## B6N5P in P-6m2
MACE-MPA-0+D3(BJ) (machine-learned potential) results
ΔHf: -0.6 eV atom⁻¹

## CoPdNi2 in Pmm2
TPSS results
DOS within ~0.2 eV of EF: 1.347 states/eV per atom
mean Fermi velocity ⟨vF⟩: 2.239 10⁵ m/s
degree of spin polarisation around EF: -77.93 %
highest spin moment of any atom: 1.837 μ_B

## Mg5Se4Te in Imm2
PBEsol+D3(BJ) results
theoretical VBM–CBM gap: 1.8 eV

## NbWRu2O8 in P2/m, +0.8% equibiaxial strain in (100)
PBE results
longest Nb–neighbour distance in the first coordination sphere: 2.013 Å
out-of-plane strain normal to (100): -1.155 %

## C in Cmcm
r2SCAN results
lowest q = 0 optical phonon frequency ν_opt (minus sign if imaginary): 238.6 cm⁻¹
relative permittivity εr (electronic contribution, averaged over directions): 5.472
polarization-averaged long-wavelength refractive index: 2.339
lab value: C (diamond, Fd-3m): electronic permittivity = 5.7 (square of refractive index); C (phase not stated): refractive index = 2.42 (at 589 nm, 4-coordinate polymorph)

## Sn2HfTiO6 in Amm2, uniaxial strain ε = -1.2% along [001]
revPBE results
theoretical smallest direct gap: 1.966 eV

## BiInTa2Se8 in P2
optB88-vdW results
average volume per atom: 27 A^3/atom

## In3GaN4 in Pm
HSE06 results
theoretical VBM–CBM gap: 1.0 eV